According to r2SCAN+rVV10, tetragonal CaSnTe₂ (P4/nmm) has a bulk modulus B_0 of 44 GPa.